r2SCAN meta-GGA run on gallium zinc oxide (amorphous, 1 Ga per 2 Zn), Zn atom (bonded to 4 O; 3.79 Å from the defect) at interstitial H (charge -1; as a hydroxyl; nearest metals Zn at 2.4 Å, Zn at 2.4 Å, Zn at 2.4 Å, Zn at 2.7 Å and Ga at 2.9 Å) (remark: such values missed their lab check; a learned potential made the glass; it may ionize in a larger cell; metals trap two of the electrons, and in HSE06 such forms are almost never as stable as charge +1; includes a lasting rearrangement of the glass) finished: quadrupole coupling C_Q of ⁶⁷Zn = -10.5 MHz, field-gradient asymmetry η = 0.84
r2SCAN meta-GGA run on Ge dangling bond (backed by two Ge and one Si) with added F near the interface of SiO2 on relaxed Si0.25Ge0.75(001), z = 0.5 Å into Si0.25Ge0.75, with z = 0 at interface 2 (remark: one site in one model; the site was built around H, so may be tight; a lower structure may be missing; not checked against measurements) finished: binding energy (positive if bound) relative to interstitial F 8.6 Å into the Si0.25Ge0.75 (Fermi level at the VBM of Si0.25Ge0.75) = 2.04 eV, binding energy (positive if bound) relative to interstitial F 8.6 Å into the Si0.25Ge0.75 (Fermi level at mid-gap of Si0.25Ge0.75) = 1.71 eV, binding energy (positive if bound) relative to interstitial F 8.6 Å into the Si0.25Ge0.75 (Fermi level at the CBM of Si0.25Ge0.75) = 1.23 eV
r2SCAN-D4/SMD//B3LYP-D4 run on Ga–N bond cleavage in Ga(OH)2(H2O)-NHGa(OH)2(H2O) (a cluster model of GaN) by H2SO4 in aqueous solution, microsolvated by 3 additional H2O, c(preassociated etchant) = 1 mol/L, entering ligand first adds to the metal center (remark: this method missed its lab check; the metal has fewer neighbors than in many solids, so may react far more easily than its film; the metal may hold too few waters; ωB97M-V's barriers on metals are below measured ones; forms with a further bridge, which can be much lower, were left out) finished: Gibbs energy barrier at 25 °C (largest rise from the reactants or any minimum reached first) = 81.6 kJ/mol, log10 of the Eyring rate per bond in s⁻¹ (25 °C, 1 mol/L of preassociated etchant) = -1.5
transition-state theory on RPBE with r2SCAN+rVV10's prefactor run on single B atom adsorbed on clean TaC(100) (remark: the same calculation in r2SCAN+rVV10 missed its lab check on barriers) finished: rate per path of hopping in the easiest direction (25 °C) = 90000 s⁻¹, rate per path of hopping in the easiest direction (100 °C) = 2.8e+06 s⁻¹, rate per path of hopping in the easiest direction (250 °C) = 1.4e+08 s⁻¹, rate per path of hopping in the easiest direction (400 °C) = 1.2e+09 s⁻¹
r2SCAN meta-GGA run on HfO4Zr (Pc), complex formed by Y substituting for Zr and interstitial H (Y(Zr)–H(i)), M_tot = 1 μ_B at q = -1, M_tot = 0 μ_B at q = -2, metastable state at q = -1 (remark: one charge is never the lowest (negative U); such energies were too low in their lab check) finished: vertical emission energy if radiative (electron capture at charge -1) = 0.44 eV, vertical photoionization energy (electron release from charge -2) = 4.31 eV
transition-state theory on r2SCAN+rVV10 run on Pt monomer at an A step (square microfacet) on Au(111) (remark: this method missed its lab check on barriers; the prefactor is assumed, and may be tenfold off; only a scale, as the barrier is under 3 kT) finished: rate per path of descending the step by exchange (25 °C) = 7.9e+11 s⁻¹, rate per path of descending the step by exchange (100 °C) = 9.1e+11 s⁻¹, rate per path of descending the step by exchange (250 °C) = 1.1e+12 s⁻¹, rate per path of descending the step by exchange (400 °C) = 1.2e+12 s⁻¹
ωB97M-V/C-PCM//B3LYP-D4 run on the aqueous oxidation of the Ge-H bond of Ge(GeH3)(OH)2-H (a cluster model of germanium) by H2O2, 3 further explicit waters, etchant at 1 mol/L, multistep oxidation (remark: this method missed its lab check; the change with temperature is unreliable; ωB97M-V's barriers for Ge and SiGe are far above those from measured etch rates) finished: log10 of the Eyring rate per bond in s⁻¹ (80 °C, 1 mol/L of etchant) = -9.7
r2SCAN meta-GGA run on (110) face of silicon with F at a coverage of 2.4 nm⁻² substituting for H in an original termination of one H per outermost atom, recoil ejection of F from the surface, primary knock-on atom F in the topmost position, 1 F–Si bond to the slab, directed along the normal toward vacuum, 1.25 nm² cell, 0 K (remark: this method missed its lab check on differences between elements' cohesive energies) finished: frozen-atom removal energy (to take neutral F far away with every atom frozen) = 5.80 eV
HSE06 on r2SCAN geometries run on amorphous In-Ga-Zn-O (In:Ga:Zn = 1:4:1), O atom (bonded to 1 In, 1 Ga and 1 Zn; 3.54 Å from the defect) at an O vacancy holding one H (charge +1; as H on metal; the missing O was bonded to 1 In, 1 Ga and 1 Zn; nearest metals Ga at 2.1 Å, Zn at 2.1 Å, In at 2.7 Å, Ga at 2.7 Å and Zn at 3.1 Å) (remark: such values missed their lab check; a learned potential made the glass; the sign means little, as η is near 1) finished: quadrupole coupling C_Q of ¹⁷O = -5.45 MHz
HSE06 on r2SCAN geometries run on InP:Hg (F-43m, [Hg] = 1.2×10²¹ cm⁻³, 6.25% of the In sublattice), periodically repeated neutral impurity, at the pure host's r2SCAN+rVV10 lattice constants, SOC not included (remark: not checked against measurements) finished: shift of the valence band edge on doping (aligned at the host's cores) = 0.189 eV, spectral weight kept by the valence band edge = 94 %, share of the valence band edge on Hg = 5.0 %, shift of the conduction band edge on doping (aligned at the host's cores) = 0.044 eV, spectral weight kept by the conduction band edge = 100 %, share of the conduction band edge on Hg = 2.4 %
ωB97M-V//r2SCAN+rVV10 run on sixfold-coordinated site on ScF3(100), reaction Sc(OCH3)* + 2 F* → Sc vacancy + ScF2(OCH3)(g) at a top Sc atom (originally bonded to 6 F), cell area 1.62 nm² (remark: not checked against measurements; includes a rearrangement of the surface; the vacancy's form may be peculiar to r2SCAN+rVV10) finished: desorption energy of the etch product = 4.81 eV
rev-vdW-DF2 on r2SCAN+rVV10 geometries run on a-HfAl2O5, one Kr atom, at one cell's bottleneck, in a ring of 4 Al, 1 Hf and 5 O atoms, centred 1 Å from the nearest atom of the undisturbed glass, closest contact Kr to O 2.55 Å (remark: not checked against measurements; a learned potential made the glass; bonds of the glass change; one of the path's saddles is unconfirmed, so the barrier may be too low; a lower path may be missing) finished: barrier to permeation (highest point of the easiest path through the glass, relative to the free gas) = 6.51 eV
r2SCAN on HSE06 geometries run on tetragonal rutile O2Sn, Hg substituting for Sn (Hg(Sn)), charge 0, spin 1, about D2h symmetry, nucleus: O with 2 Sn at 2.04 to 2.05 Å and 1 Hg at 2.17 Å, 2.17 Å from the atom with the most spin, mean of 4 alike (remark: in a test radical the isotropic part was over 25% off the all-electron value) finished: isotropic ¹⁷O hyperfine coupling a = -33.8 MHz, axial ¹⁷O hyperfine coupling b (A∥ = a + 2b) = -19.6 MHz
HSE06 ΔSCF on r2SCAN+rVV10 geometries run on hydroxylated anatase TiO2 (001) facet with 4.7 singly coordinated OH groups per nm², O atom (in C3H8O2Ti; bonded to C and Ti) of the adsorbed product of the step (O)2Ti(OiPr)2* + H2O → (O)2Ti(OH)(OiPr)* + iPrOH (earlier: Ti(OiPr)4 binds at O-H and loses OiPr as iPrOH, then the grafted group loses OiPr as iPrOH to another O-H), coverage = 0.78/nm2 (remark: not checked against measurements; the real surface's full reconstruction is left out; the product may have lower forms) finished: core-level O 1s binding-energy shift (relative to O bonded to C and Ti in gaseous Ti(OiPr)4) = 0.16 eV
HSE06 hybrid DFT run on monoclinic HfO2, complex formed by In substituting for Hf and interstitial Cu (In(Hf)–Cu(i)), most stable geometry for each charge state (remark: not checked against measurements) finished: change in formation energy at a hydrostatic volume change of -1.5% (charge +2, Fermi level at the valence band top) = 168 meV, change in formation energy at a hydrostatic volume change of +1.5% (charge +2, Fermi level at the valence band top) = -195 meV, change in formation energy at -2% biaxial strain in the (001) plane (charge +2, Fermi level at the valence band top) = 270 meV, change in formation energy at +2% biaxial strain in the (001) plane (charge +2, Fermi level at the valence band top) = -351 meV, change in formation energy at -1% strain under uniaxial stress along [100] (charge +2, Fermi level at the valence band top) = 62 meV, change in formation energy at +1% strain under uniaxial stress along [100] (charge +2, Fermi level at the valence band top) = -70 meV
PBEsol ΔSCF on r2SCAN+rVV10 geometries run on β-Si3N4 (0001) surface without adsorbates, F atom (bonded to Si of the surface; one of 3 alike) of reacted ClF3 (split into Cl (on N) and 3 × F (on Si)), coverage = 0.67/nm2 (remark: its lab check passed, but had no case like this; the surface is metastable, as it has a lower form; other products may be lower) finished: core-level F 1s binding energy (from the vacuum level of the adsorbate-free surface, calibrated to one measured line) = 691.16 eV
transition-state theory with Eckart tunneling on ωB97M-V//ωB97X-D3(BJ) run on the gas-phase protolysis Pt(CH3O)(CH3)(CO)2 + CH3OH → Pt(CH3O)2(CO)2 + CH4 (remark: this method missed its lab check on rates) finished: log10 of the reaction probability per collision (100 °C, high-pressure limit) = -31.9, log10 of the reaction probability per collision (200 °C, high-pressure limit) = -26.5, log10 of the reaction probability per collision (300 °C, high-pressure limit) = -22.8, log10 of the reaction probability per collision (400 °C, high-pressure limit) = -20.2
r2SCAN-D4//ωB97X-D3(BJ) run on gaseous SeCl(NHtBu), name: (tert-butylamido)chloroselenium (remark: not checked against measurements) finished: vertical ionization energy = 8.39 eV, adiabatic electron affinity (the anion is in loosely held pieces) = 1.88 eV, anion vertical detachment energy (the anion is in loosely held pieces) = 3.56 eV
rev-vdW-DF2 on r2SCAN+rVV10 geometries run on free-standing graphene with a four-atom hole (one C and its three neighbours) whose 6 rim atoms each carry one H, in a periodic sheet of 74 atoms finished: net spin moment = 2 μB
RPBE run on N diffusion along the coincidence interface of Cu(111) with Ta-terminated trigonal Ta2N(0001), coincidence-site match of 13:9 surface cells, θ = 13.9°, Ta2N strain -1.2%, -1.2% (remark: the same calculation in r2SCAN missed its lab check; an idealized interface; some host atoms leave their sites in the lowest form) finished: segregation energy from its most stable site in bulk Cu (negative if bound) = -2.52 eV
r2SCAN meta-GGA run on tetragonal OSn, complex formed by F substituting for O and interstitial H (F(O)–H(i)), charge 0, C2 but nearly C2v symmetry, atom: the defect's H, with 2 Sn and 1 F as neighbours finished: single-atom (Einstein) wavenumber (stiffest axis, with all other atoms held) = 1418 cm-1, single-atom (Einstein) wavenumber (middle axis, with all other atoms held) = 786 cm-1, single-atom (Einstein) wavenumber (softest axis, with all other atoms held) = 615 cm-1
ωB97X-D3(BJ) run on transition state of the gas-phase protolysis ScCp2Cl + HCOOH → Sc(HCOO)CpCl + CpH, on the singlet surface finished: H-C distance (forming bond) = 1.33 Å, H-C Mayer bond order (forming bond) = 0.48
HSE06 ΔSCF on r2SCAN geometries run on zinc-blende GaSb (F-43m), complex formed by a Sb-site vacancy and interstitial H (V(Sb)–H(i)), charge 0, atom: Sb with 4 Ga at 2.61 to 2.69 Å, 4.4 Å from the defect (remark: such values missed their lab check, which had only other elements; one k-point can split like atoms by about 0.3 eV) finished: core-level Sb 3d binding-energy shift (relative to the perfect crystal) = 0.14 eV
optB88-vdW//rev-vdW-DF2 run on I-loss step SiI3N(C(CH3)(NCH3))(CH3)* → SiI2N(C(CH3)(NCH3))(CH3)* + I* on the mixed Ni/Si-terminated NiSi(010) slab (axes b < a < c) (remark: the same calculation in rev-vdW-DF2 missed its lab check; a lower, chelated state may have been missed) finished: activation barrier from the adsorbed reactant = 0.22 eV
r2SCAN meta-GGA run on AlNTi2 (P63/mmc), interstitial F (F(i)), F at its preferred site, with 3 Al and 2 Ti in its coordination shell finished: shortest F-Al distance = 2.05 Å, shortest F-Ti distance = 2.23 Å, distance of F from the nearest ideal Al site = 1.72 Å
LC-ωPBE-D3(BJ)/SMD//B3LYP-D4 run on splitting of InCl2(H2O)-OIn(OH)2(H2O) (In2O3 model cluster) at the In–O bond by H2O2 (its O–O bond remaining unbroken) under aqueous conditions, pathway with the entering group first bound to the metal, at 1 M etchant with 3 more explicit waters (remark: this method missed its lab check; in ωB97M-V/SMD it lies below a neighboring minimum, so is no barrier from that side; includes the metal's uptake of water; the metal may hold too few waters; forms with a further bridge, which can be much lower, were left out) finished: Gibbs energy of the second transition state relative to the separated reactants (H transfer, 25 °C) = -41.4 kJ/mol
RPBE on rescaled rev-vdW-DF2 geometries run on single Pt-for-Zr substitution 4.6 Å under the terminating Si plane of ZrSi2(021), axes c < a < b, Pt relaxes off the site (remark: the same calculation in rev-vdW-DF2 missed its lab check on pure metals) finished: substitution energy (Pt taken from solid Pt, Zr returned to solid Zr) = 2.56 eV
r2SCAN meta-GGA run on Ag-decorated (11-22)[1-100] symmetric tilt grain boundary in hcp Ru, solute coverage 1.06 atoms/nm² (remark: this method missed its lab check) finished: segregation energy from its most stable site in bulk Ru (negative if bound) (most stable site) = -0.47 eV
HSE06 hybrid DFT run on Si dangling bond (backed by three O) with Al in place of the Si near the interface of SiO2 on Si0.75Ge0.25(001) strained to Si, d_int = 3.6 Å (in a-SiO2, from interface #2) (remark: one site in one model) finished: net spin moment (charge state 0) = 0.00 μB, length of the Al atom's shortest bond, to O (charge state 0) = 1.666 Å, intrinsic atomic orbital (IAO) charge of the Al atom (charge state 0) = 1.52 e
PBE0-D3(BJ)//ωB97X-D3(BJ) run on vapor-phase oxidative addition (OA) step Mo(CH2CHCHCH2)2 + NH3 → MoH(CH2CHCHCH2)2(NH2) (remark: the same calculation in ωB97M-V missed its lab check on activation energies) finished: activation enthalpy at 298 K (from separated reactants, triplet path) = 68.5 kJ/mol
r2SCAN meta-GGA run on indium gallium oxide (amorphous, 1 In per 1 Ga), O atom (bonded to 2 In and 1 Ga; 2.05 Å from the defect) at an O vacancy (charge +2; the missing O was bonded to 2 In and 2 Ga; nearest metals Ga at 2.0 Å, Ga at 2.1 Å, In at 2.4 Å, In at 2.5 Å and Ga at 3.2 Å) (remark: not checked against measurements; a learned potential made the glass; without the cell's charged background, about 0.2 eV higher per unit of positive charge; with the core hole its sign may differ) finished: initial-state O 1s binding-energy shift (relative to its element's mean in the defect-free film) = 0.11 eV, initial-state O 1s binding-energy shift (relative to the same atom without the defect) = 0.34 eV
transition-state theory on r2SCAN+rVV10 run on unpassivated GaAs(110) surface, reaction H2 → H* + H* (dissociative adsorption), surface supercell of 1.35 nm² (remark: this method missed its lab check on barriers) finished: log10 of the rate of crossing the barrier in s⁻¹ (from the gas at 1 Torr, per free site, 100 °C) = -12.1, log10 of the rate of crossing the barrier in s⁻¹ (from the gas at 1 Torr, per free site, 200 °C) = -8.8, log10 of the rate of crossing the barrier in s⁻¹ (from the gas at 1 Torr, per free site, 300 °C) = -6.6, log10 of the rate of crossing the barrier in s⁻¹ (from the gas at 1 Torr, per free site, 400 °C) = -5.0